First-principles data

Task: estimate the rev-vdW-DF2 result for CH$_3$N(ads) → CH$_3$(ads) + N(ads) on C54-TiSi$_2$(131) (Si/Ti termination, a < b < c).
Answer: stretched C-N bond length in the TS geometry (bond breaking) 2.06 angstrom, ν$_{imag}$ of the transition state (magnitude, slab frozen) 497 cm⁻¹, net Bader charge of the adsorbate at the transition state -1.64 e and ZPE correction to E$_a$,fwd -0.14 eV

Q: What does r²SCAN+rVV10 give for (1,3-cyclohexadiene)(p-cymene)ruthenium adsorbed on a full inhibitor layer of aniline (bound by aniline → C6H6N* + ½ H2; 1.9 per nm²), less one molecule per cell, on bare Ru(0001) surface (1.57 nm² of surface per supercell) (remark: not checked against measurements; crowded by its periodic images)?
A: The molecular adsorption energy (negative if bound) is -2.71 eV.

Q: What does rev-vdW-DF2 give for the dissociation of adsorbed CH$_3$CHCH$_2$ into adsorbed CH$_2$CHCH$_2$ and H on Rh(111) (remark: this method missed its lab check)?
A: The reaction barrier measured from the adsorbed reactant is 0.35 eV and the transition-state energy referenced to the vapor-phase reactant is -0.93 eV.

Task: estimate the rev-vdW-DF2//r²SCAN+rVV10 result for adsorbed N$_2$H$_4$ on a fluorinated monoclinic HfO$_2$ ($\bar{1}$11) surface carrying 18.3 F atoms per nm² (intact molecule, surface coverage 0.76 nm^-2) (remark: not checked against measurements; the surface is metastable, as it has a lower form; a bond of the surface opens).
Answer: ΔE$_{ads}$ (negative means binding) -1.48 eV

Q: What does HSE06 on r²SCAN geometries give for an O atom (bonded to 2 Ga and 1 Zn at 1.83 to 2.00 Å) (the higher in coupling of 2 such) in Ga-Zn-O in the amorphous phase (Ga:Zn at. ratio 1:1) (melt-quench model no. 1, without defects) (remark: such values missed their lab check; a learned potential made the glass)?
A: The C_Q(¹⁷O) is 6.03 MHz.

Task: estimate the PBEsol result for the band of the twist of CH2 bonded to C and N (the higher in wavenumber of 2 such; 2 modes per cell) at the reacting site after the step O-H* + Hf(NEtMe)4 → O-Hf(NEtMe)3* + HNEtMe on 2×1-reconstructed (100) face of silicon with each row consisting of identically oriented OH–Si–Si–H dimers (computational cell 1.2 nm² in area) (remark: not checked against measurements; the product may have lower forms).
Answer: IR band intensity per simulation cell (electric field along the surface normal) 5.8 km/mol

Task: estimate the PBEsol on HSE06 geometries result for an iron-on-gallium substitution (Fe$_{\mathrm{Ga}}$) in InGaZnO$_4$ (indium gallium zinc oxide) [P2/m, monoclinic] (Ga and Zn ordered in rows, charge 0, spin 5/2, about Cs symmetry, nucleus: Fe with 5 O at 1.89 to 2.17 Å, part of the defect and with the most spin) (remark: transition-metal guests' couplings missed their lab check; the orbital term is left out, and may be large).
Answer: isotropic ⁵⁷Fe hyperfine coupling constant A$_{iso}$ -15.2 MHz and anisotropic ⁵⁷Fe hyperfine coupling constant b (A∥ = a + 2b) 0.11 MHz

Q: What does r²SCAN+rVV10 give for 3-atom Sb cluster on α-SiO$_2$(101) (cristobalite) with a surface F density of 4.9 nm⁻² (lowest-energy isomer identified, without surface reaction) (remark: this method missed its lab check)?
A: The energy per atom to break the cluster up completely into isolated adatoms on the surface is 1.69 eV, the single-atom removal energy, referenced to an isolated adatom on the surface is 2.31 eV and the cohesive energy per atom of the adsorbed cluster, including its bonding to the surface, vs. free atoms (positive = bound) is 1.86 eV.

Q: What does PBE0-D3(BJ) on r²SCAN+rVV10 geometries give for one H2O molecule in hydrogenated a-SiC containing 42 atom % H (Si$_{40}$C$_{44}$H$_{60}$ supercell) (in the ring of 9 Si and 9 C atoms forming one cell's bottleneck, centred 1.56 Å from the nearest atom of the undisturbed network, closest approach 1.46 Å (H to H)) (remark: not checked against measurements; the glass is a bond-switching model; a lower path may be missing)?
A: The gas permeation barrier, taken as the maximum insertion energy along the easiest path through the glass with respect to the free gas is 1.01 eV and the E$_{TS}$ − E$_{min}$ for diffusion (TS: highest point of the easiest path through the glass, min: lowest-energy site) is 1.45 eV.

Q: What does rev-vdW-DF2 on r²SCAN+rVV10 geometries give for the reaction Si-CH3 + H2 → Si-H + CH4 of one molecule with one Si-CH3 bond in amorphous carbon-doped silicon oxide (SiCOH) with a methyl/Si molar ratio of two thirds (represented by Si$_{27}$C$_{18}$O$_{45}$H$_{54}$) (attack on Si bonded to 3 O and 1 C, cleaving one 1.84 Å bond to C that carries 3 H and 1 Si, at 110°, 111° and 112° to that bond, site chosen for low TS energy) (remark: not checked against measurements; the glass is a bond-switching model)?
A: The energy of the pre-reaction complex relative to the gas-phase molecule and the bare glass is -0.12 eV.

Q: What does DD-RSH-CAM give for a nickel-on-silicon substitution (Ni$_{\mathrm{Si}}$) in 4H-SiC [P6$_3$mc, hexagonal] (site 2b, first coordination shell 4 × C, average site–C distance 1.89 Å) (remark: this method missed its lab check)?
A: The most positive stable charge state is 1 e and the lowest charge state that is stable is -2 e.

Q: What does scalar-relativistic PBE0 give for an isolated system of one neutral hydrogen atom and one neutral selenium atom (b = 0 trajectory on the lowest electronic state found, as a function of relative translational energy) (remark: not checked against measurements)?
A: The r$_{min}$ at 1 eV is 1.039 angstrom, the r$_{min}$ at 3 eV is 0.980 angstrom, the r$_{min}$ at 10 eV is 0.854 angstrom, the r$_{min}$ at 30 eV is 0.682 angstrom, the r$_{min}$ at 100 eV is 0.4623 angstrom and the r$_{min}$ at 300 eV is 0.2949 angstrom.

Q: What does r²SCAN+rVV10 give for the reaction N-H* + SiMe3(NMe2) → N-SiMe3* + HNMe2 (SiMe3(NMe2) = (dimethylamino)trimethylsilane) on amorphous Si$_3$N$_4$ surface with 4.3 NH$_2$ nm⁻² and 4.3 NH nm⁻² (1.16 nm² of surface per supercell) (remark: not checked against measurements; its edge-sharing tetrahedra may be unusually reactive; one patch of a glass that a learned potential made; the slab has a lower form)?
A: The ΔE, separated reactants → adsorbed products is -0.91 eV, the reaction energy from the separated reactants to the separated products is -0.42 eV and the reaction energy for desorption of the gaseous product is 0.50 eV.

Task: estimate the LAK on r²SCAN geometries result for a Zn atom (neighbours O at 1.91, 1.93 and 1.95 Å; nearest metal Zn at 2.88 Å; 2.29 Å from the defect) at an O vacancy (charge +1; the missing O was bonded to 2 In and 1 Zn; nearest metals In at 2.0 Å, In at 2.1 Å, Zn at 2.3 Å, Zn at 2.9 Å and Ga at 3.6 Å) in non-crystalline In–Ga–Zn oxide with [In]:[Ga]:[Zn] = 2:1:2 (remark: a learned potential made the glass; it may ionize in a larger cell; this form is never the stable one in HSE06).
Answer: l = 0 component of the spin population in the atom's PAW augmentation sphere 0.007 electrons, p-projected spin density integrated over the atomic PAW sphere 0.009 electrons and local d spin magnetization in the PAW sphere 0.010 electrons

Q: What does ωB97X-D3(BJ) give for gaseous nPrSH (name: 1-propanethiol)?
A: The bond distance d(C–H) is 1.094 angstrom, the r(C–C) is 1.525 angstrom, the bond distance d(C–S) is 1.814 angstrom and the bond distance d(S–H) is 1.339 angstrom.

Task: estimate the rev-vdW-DF2 result for the dissociation of adsorbed BF$_2$ into adsorbed BF and F on Ir(211).
Answer: stretched B-F bond length in the TS geometry (bond breaking) 2.07 angstrom, ν$_{imag}$ of the transition state (magnitude, slab frozen) 290 cm⁻¹, net Bader charge of the adsorbate at the transition state -0.21 e and ZPE correction to E$_a$,fwd -0.04 eV

Task: estimate the r²SCAN result for m-Hf$_{0.75}$Zr$_{0.25}$O$_2$ (P21/c) (unstressed, disorder represented by a single Hf$_{24}$Zr$_8$O$_{64}$ quasirandom cell).
Answer: pseudocubic short-axis length 5.123 angstrom, b$_{pc}$ (a$_{pc}$ ≤ b$_{pc}$ ≤ c$_{pc}$) 5.192 angstrom and longest edge of the pseudocubic cell 5.303 angstrom

Task: estimate the r²SCAN on r²SCAN+rVV10 geometries result for a C atom (bonded to O and Mo, and to 3 Mo of the surface) of intact adsorbed Mo(CO)6 on Mo(110), with half a layer of O in threefold hollows (2×1) (coverage 0.89 per nm²) (remark: at best metastable, as a reacted form is lower).
Answer: ground-state Bader charge of C 0.07 e, Bader charge of C with the core hole (hole charge included) -0.54 e and Bader electrons gained by the adsorbate upon core-hole creation (overestimates the charge transfer) 1.11

Task: estimate the RPBE result for a •Si≡Si_3 centre near the interface of Si(001)/SiO$_2$/HfO$_2$ (0.6 Å into the Si from interface 4, the lower (001) face of Si against SiO2, total charge 0, reaction: Si-H → bare Si + H on a nearby anion) (remark: one path at one site in one model; the products have a lower arrangement; the same calculation in HSE06 missed its lab check).
Answer: backward barrier 0.17 eV and ΔE = E$_{final}$ − E$_{initial}$ 1.89 eV

Task: estimate the PBE0-D3(BJ)/SMD//B3LYP-D4 with 12 explicit outer waters result for the complexation equilibrium [Zn(H$_2$O)$_6$]²⁺ + C$_4$H$_4$O$_4$²⁻ ⇌ [Zn(C$_4$H$_4$O$_4$)(H$_2$O)$_5$] + H$_2$O in water (ligand, in any protonation state: succinate) (remark: the same calculation in ωB97M-V/SMD missed its lab check; the method's mean absolute error on like measurements is 2.2 log units).
Answer: log stability constant (log₁₀ K) at 25 °C 6.9

Task: estimate the r²SCAN result for H_i in a-In-Ga-Zn-O (In:Ga:Zn = 2:1:3) (charge 0, H coordinated by Zn at 1.70 Å and In at 2.02 Å, nearest-neighbour O of H at 2.28 Å) (remark: a learned potential made the glass).
Answer: net charge on H by Bader partitioning -0.22 e

Task: estimate the HSE06 on r²SCAN geometries result for an O atom (bonded to 1 In and 3 Zn; 3.78 Å from the defect) at interstitial H (charge -1; as H on metal; nearest metals In at 1.8 Å, In at 2.3 Å, In at 2.4 Å, Zn at 2.7 Å and In at 3.4 Å) in non-crystalline In–Ga–Zn oxide with [In]:[Ga]:[Zn] = 5:1:3 (remark: such values missed their lab check; a learned potential made the glass; usually not the lowest form at this charge; includes a lasting rearrangement of the glass).
Answer: C_Q(¹⁷O) 2.70 MHz

Task: estimate the r²SCAN+rVV10 result for a free-standing (101) film of 12 cation layers cut from polar orthorhombic (Pca21) Hf0.5Zr0.5O2 (polar axis c, Hf and Zr in alternate planes, with 1 × (F⁻ added on the positive face and O replaced by F on the negative face) per 37 Å² cell) (remark: not checked against measurements).
Answer: average Bader charge on the cations of cation plane 1, counting from the surface with positive polarization charge 2.62 e, average Bader charge on the cations of cation plane 2, counting from the surface with positive polarization charge 2.66 e, average Bader charge on the cations of cation plane 3, counting from the surface with positive polarization charge 2.67 e, average Bader charge on the cations of cation plane 4, counting from the surface with positive polarization charge 2.67 e, average Bader charge on the cations of cation plane 5, counting from the surface with positive polarization charge 2.67 e and average Bader charge on the cations of cation plane 6, counting from the surface with positive polarization charge 2.67 e

Q: What does ωB97M-V without VV10//ωB97X-D3(BJ) give for gaseous TaOF2 (name: difluorooxotantalum)?
A: The permanent electric dipole moment is 2.07 D.

Q: What does harmonic transition-state theory on optB88-vdW//rev-vdW-DF2 give for the elementary reaction Ta(NH$_2$)I* + H* → Ta(NH$_2$)* + HI* on ε-TaN(10$\bar{1}$1) with N termination (remark: the same calculation in rev-vdW-DF2 missed its lab check on barriers; only an estimate, as no saddle converged)?
A: The log10(k$_f$/s⁻¹) at 200 °C, per site at unit coverages is -13.4, the log10(k$_f$/s⁻¹) at 300 °C, per site at unit coverages is -8.8, the log10(k$_f$/s⁻¹) at 400 °C, per site at unit coverages is -5.7 and the log₁₀(k_−1/s⁻¹), reverse step, per site with θ = 1 for each reacting adsorbate, T = 300 °C is 12.7.

Q: What does RPBE on rescaled r²SCAN geometries give for a free-standing 0.43 nm diameter [2-1-10] nanowire of WC [P-6m2] (4 atoms per repeat, as W2C2, 300 K, current along the wire) (remark: not checked against measurements; partly reconstructed from the ideal cut)?
A: The conductance in the ballistic limit is 2.99 G₀, the ballistic conductance per unit area is 1.59 ×10¹⁵ S/m², the Sharvin conductance per unit area relative to the bulk value is 5.79 and the CRTA conductivity divided by the bulk value at identical τ is 7.60.

Task: estimate the rev-vdW-DF2 result for adsorbed cyclo-CCHCHCHCHCH on the (111) surface of nickel (remark: this method missed its lab check).
Answer: reaction energy of formation from gaseous CH$_4$ and gaseous H$_2$ 5.86 eV

Task: estimate the PBE0-D3(BJ) result for gaseous SnCl2(OH2).
Answer: Sn-Cl bond distance, center to ligand 2.418 angstrom, Sn-O bond distance, center to ligand 2.382 angstrom, q(Sn) of the central atom, IAO 0.79 e and q(Sn) of the central atom from Bader analysis 1.26 e

Q: What does PBEsol give for Mg-substituted polar orthorhombic HfO$_2$ with Mg on 6.25% of cation sites and 3.12% of the O sites vacant to compensate it ((001) film, in-plane biaxial strain 0%, a single quasi-random Hf$_{30}$Mg$_2$O$_{62}$ configuration) (remark: not checked against measurements)?
A: The cell parameter a is 5.203 angstrom, the unit-cell dimension along the b axis is 5.023 angstrom and the unit-cell dimension along the c axis is 5.058 angstrom.

Task: estimate the r²SCAN result for an In atom (neighbours O at 2.08, 2.14, 2.14, 2.16 and 2.19 Å; nearest metal Zn at 3.17 Å; 5.1 Å from the defect) at an O vacancy (charge +1; the missing O was bonded to 1 In, 1 Ga and 2 Zn; nearest metals Ga at 1.9 Å, Zn at 2.0 Å, Zn at 2.3 Å, In at 2.8 Å and Ga at 3.5 Å) in amorphous In-Ga-Zn oxide (In:Ga:Zn = 1:3:6) (remark: a learned potential made the glass; this form is never the stable one in HSE06).
Answer: l = 0 component of the spin population in the atom's PAW augmentation sphere 0.003 electrons, p-projected spin density integrated over the atomic PAW sphere 0.002 electrons and local d spin magnetization in the PAW sphere 0.000 electrons

Q: What does ωB97M-V without VV10//ωB97X-D3(BJ) give for gaseous Ti(NEt2)2 (name: bis(diethylamido)titanium)?
A: The permanent electric dipole moment is 1.47 D.

Task: estimate the RPBE//r²SCAN+rVV10 result for an inhibitor layer of pyrrole (bound by pyrrole → C4H4N* + ½ H2) on clean TiN (100) facet (1.78 nm² of surface per supercell) (remark: r2SCAN+rVV10 missed its lab check on layers' densities and losses).
Answer: saturation density of molecules, until sites are exhausted or further molecules bind over 0.7 eV more weakly than the first 3.9 molecules per nm²